Formula, Space group, Case, Method, Remark, E_f [eV]
InNb2Ru3, P4/mmm, "Nb_In^0, 24-atom cell, chemical potentials of the pure elements", GGA-PBEsol, -, 0.55
Au4Mg2PdZn, P4/mmm, "Zn_Mg^0 (next to 8 Au and 4 Zn), 32-atom cell, chemical potentials of the pure elements", r²SCAN, -, 0.74
Cr4MoNb, F-43m, "Va_Cr^0, 24-atom cell, chemical potentials of the pure elements", r²SCAN, -, 2.04
Mg2PtPd, Cmmm, "neutral Pt vacancy, 32-atom cell, from the pure elements", PET-OMat-S (machine-learned potential), -, 2.12
BaBiSbZn, C2/m, "Va_Sb^0, 32-atom cell, chemical potentials of the pure elements", GGA-PBEsol, -, 2.00
W3VS4Se4, P3m1, "neutral W vacancy (next to 6 Se), 36-atom cell, from the pure elements", r²SCAN+D3(BJ)-ATM, -, 5.21
Ge2La6STe3, P-1, "La_i^0, 36-atom cell, chemical potentials of the pure elements", GGA-PBEsol, -, 3.14
AuBr3Fr4, Cmmm, "Va_Br^0 (site 2 of 2), 32-atom cell, chemical potentials of the pure elements", r²SCAN+rVV10, -, 4.36
Au6CuV, Pmmm, "Va_Au^0 (site 2 of 4), 32-atom cell, chemical potentials of the pure elements", GGA-PBEsol, -, 0.70
Al3As3Ga4P4, Imm2, "Va_Ga^0 (site 3 of 4), 28-atom cell, chemical potentials of the pure elements", PBEsol+D3(BJ), doubtful: it includes the strain energy of another functional's geometry, 4.05
MgMnPd14, P4/mmm, "Va_Pd^0 (site 1 of 5), 32-atom cell, chemical potentials of the pure elements", OFR2, doubtful: it includes the strain energy of another functional's geometry, 1.48
Co9Se8, I4/mmm, "Va_Se^0 (5-fold site), in the cobalt-rich limit, using a cell of 34 atoms", PET-OMat-S (machine-learned potential), -, 3.22
ordered GeS0.375Se0.625, P1, "S_Se^0 (site 3 of 4), 32-atom cell, chemical potentials of the pure elements", PET-OMat-S (machine-learned potential), doubtful: it includes the strain energy of another functional's geometry, -0.12
BaFeAl3, Pm-3m, "neutral Al-on-Fe antisite, 35-atom cell, from the pure elements", PET-OMat-S (machine-learned potential), -, 2.78
CuGa3Ti3, C2/m, "Ti_Ga^0 (next to 1 Cu, 3 Ga and 7 Ti), 42-atom cell, chemical potentials of the pure elements", r²SCAN, -, 1.48
MgTiZr2, P4/mmm, "H_i^0, 36-atom cell, chemical potentials of the pure elements", PET-OMat-S (machine-learned potential), -, -0.68